Simulation summary

formula & space group & system & functional & lattice thermal conductivity within one 100 nm grain (a) [W/(m K)] & lattice thermal conductivity within one 100 nm grain (b) [W/(m K)] & lattice thermal conductivity within one 100 nm grain (c) [W/(m K)] \\
\hline
In2Se2S & No. 12 & at 300 K & r2SCAN+rVV10 & 0.45 & 2.9 & 1.6 \\
Y4N2Se2S & No. 12 & at 300 K & r2SCAN & 3.5 & 6.0 & 3.1 \\
Ba6Sc2W3O18 & No. 166 & at 300 K & r2SCAN & 2.9 & 2.9 & 2.0 \\
Li5TaO5 & No. 12 & at 300 K & r2SCAN & 2.6 & 6.1 & 2.9 \\